Computed values

With r2SCAN+SOC, we obtain for the neutral In vacancy in Au3In4 intermetallic (space group I-43d) (28-site supercell, μ_Au at the Au-rich limit) a formation energy of 0.40 eV.
With DFT-r2SCAN, we obtain for a neutral Nb antisite on the Hf site (next to 2 C and 4 N) in Hf2Nb2CN3 (space group P4/mmm) (32-atom supercell, referenced to the pure elements) a formation energy of 1.18 eV.
With DFT-HSE06, we obtain for a neutral Bi antisite on the Au site in SrAuBi intermetallic (space group F-43m) (24-atom supercell, referenced to the pure elements) (remark: doubtful: it includes the strain energy of another functional's geometry) a formation energy of 2.30 eV.
With PET-MAD-S 1.6 (machine-learned potential), we obtain for the neutral Si vacancy in magnesium palladium silicide (Mg2Pd3Si) (space group R-3m) (24-atom supercell, referenced to the pure elements) a formation energy of 2.09 eV.
Calculations on the neutral Cu vacancy (next to 2 Au and 10 Cu) in AuCu5 intermetallic (space group P-62m) (36-site supercell, μ_Cu at the Cu-rich limit) with DFT-PBEsol (remark: doubtful) yield a formation energy of 0.99 eV.
With rVV10, we obtain for a neutral H interstitial in WMo3S6Se2 (space group Imm2) (24-atom cell, from the pure elements) a formation energy of 1.30 eV.
Calculations on a neutral Hf vacancy in rutile HfO2 (space group P42/mnm) (24-atom cell, Hf-rich) with MACE-MPA-0 (machine-learned potential) yield a formation energy of 16.68 eV.
Calculations on the neutral As vacancy (next to 4 Ga) in ordered In0.25Ga0.75P0.5As0.5 (space group P3m1) (32-atom supercell, referenced to the pure elements) with DFT-r2SCAN yield a formation energy of 3.54 eV.
With r2SCAN+rVV10, we obtain for a neutral Mn vacancy (12-fold site) in Mn4C (space group Pm-3m) (40-atom cell, C-rich) a formation energy of 1.84 eV.
With DFT-HSE06, we obtain for the neutral Ca self-interstitial in calcium magnesium nitride (Ca6Mg2N) (space group Fm-3m) (36-atom supercell, referenced to the pure elements) (remark: doubtful: it includes the strain energy of another functional's geometry) a formation energy of 2.84 eV.
With DFT-HSE06, we obtain for a neutral Ge vacancy (6-fold site) in SrNiGe3 (space group I4mm) (25-atom cell, from the pure elements) (remark: doubtful: it includes the strain energy of another functional's geometry) a formation energy of 1.36 eV.
With DFT-r2SCAN, we obtain for the neutral N vacancy (next to 2 Ru) in lanthanum ruthenium nitride (La2RuN3) (space group Immm) (30-atom supercell, referenced to the pure elements) a formation energy of 1.43 eV.
With DFT-PBEsol, we obtain for the neutral Pd vacancy (site 1 of 3) in MnPd5 intermetallic (space group Amm2) (36-site supercell, μ_Pd at the Pd-rich limit) a formation energy of 1.29 eV.
With vdW-DF3-opt1, we obtain for the neutral Ge vacancy (next to 2 Si and 2 Sn) in Sn5Ge2Si5 (space group P1) (24-atom supercell, referenced to the pure elements) (remark: doubtful: it includes the strain energy of another functional's geometry) a formation energy of 1.54 eV.
With DFT-PBEsol, we obtain for the neutral Br vacancy (3-fold site) in ordered Cs0.6Li0.4Br (space group Imm2) (30-atom supercell, referenced to the pure elements) (remark: doubtful: it relaxed to a cell whose proportions differ from the given one's by over 8%) a formation energy of 4.15 eV.
Calculations on a neutral Te vacancy (site 5 of 6) in Mo4SSeTe6 (space group Cm) (24-atom cell, from the pure elements) with rVV10 yield a formation energy of 2.38 eV.